| formula | space group | method | bulk modulus [GPa] |
|---|---|---|---|
| NbTe (niobium monotelluride) | #194 | PET-OMAD-S (machine-learned potential) | 124 |